Compound & Space group & System & Theory & Remark & Substitution energy E_sub [eV] \\
\hline
CZTSe (Cu₂ZnSnSe₄) & I4̄2m, #121 & Te replacing Cu, site fraction 1/8 & vdW-DF & doubtful: it includes the strain energy of another functional's geometry & 1.83 \\
GaIn₅P₄As₂ & P4̄m2, #115 & Sb replacing P (next to 4 In), site fraction 1/8 & r²SCAN+rVV10 & - & 0.64 \\
Ni₂ScP₂ & P3̄m1, #164 & Nb replacing Sc, site fraction 1/6 & hybrid DFT (HSE06) & - & 0.95 \\
Au₄YCa₃ & Im3̄m, #229 & Mg replacing Ca, site fraction 1/12 & vdW-DF3-opt1 & - & 0.65 \\